{"compound": "ZnMoN2", "space_group": "P63mc, #186", "method": "r2SCAN meta-GGA", "B0 [GPa]": 256}
{"compound": "InSnTe", "space_group": "R-3m", "system": "start: HSE06", "method": "G0W0@HSE06 with spin-orbit coupling", "G0W0 class margin [eV]": 0.15, "signed inversion gap at the G0W0 level (negative when bands are inverted) [eV]": 0.15, "persistent inversion energy in the single-shot GW approximation [eV]": 0.15}
{"compound": "CaAlO(AsO4)", "space_group": "C2/c", "method": "r2SCAN+rVV10", "formation energy per atom [eV/atom]": -2.63}
{"compound": "La2FeNi9", "space_group": "Immm, #71", "method": "r2SCAN meta-GGA", "maximum on-site magnetic moment [μ_B]": 2.99, "magnetic polarization J [T]": 0.40, "abs(P(EF)) [%]": 50, "energy gain of the FM state over the most stable alternative spin configuration [meV per magnetic atom]": 127}
{"compound": "LiNO3", "space_group": "P6322, #182", "method": "G0W0@r2SCAN", "minimum direct G0W0 band gap (r2SCAN starting point) [eV]": 7.29, "Eg,dir − Eg (G0W0 on r2SCAN) [eV]": 0.86}
{"compound": "Be3WMo2N6", "space_group": "Cm, #8", "method": "HSE06 hybrid DFT", "computed direct band gap [eV]": 2.08}
{"compound": "Zn2InO4", "space_group": "P2/m, #10", "method": "r2SCAN meta-GGA", "volume [Å3/atom]": 12.7}
{"compound": "MgS2O6F2", "space_group": "P-3", "system": "(0001) surface", "method": "r2SCAN+rVV10", "surface energy γ [J m-2]": 0.10}